{"formula": "Ba₂Sc₂O₅", "sg": "Pbam", "xc": "G0W0 with the Bethe-Salpeter equation (from r2SCAN)", "G0W0-BSE energy of the first direct exciton [eV]": 4.04, "theoretical exciton binding energy E_b accounted for in the optical band gap [eV]": 0.68}
{"formula": "RaSc₂O₂", "sg": "I4/mmm", "case": "(103) slab", "xc": "r2SCAN+rVV10", "electron work function [eV]": 2.68}